- VWBC in Pm: vdW-DF-cx (remark: doubtful: it includes the strain energy of another functional's geometry) ΔH_mix relative to VWB2 (Amm2) and VWC2 (Amm2) 239.0 meV/atom